Calculated properties

## bare Cu(111), reaction HfI4 → HfI3* + I* at a full inhibitor layer of 3-hexyne (bound by hexyne → C6H9* + ½ H2; 2.7 per nm²), 1.48 nm² cell
r2SCAN+rVV10 results
remark: the inhibitors move aside, over an unknown barrier
Bader charge of the reacting Cu atom at the transition state: 0.04 e
Bader charge of the reacting Hf atom at the transition state: 2.05 e
Bader charge of the reacting I atom at the transition state: -0.39 e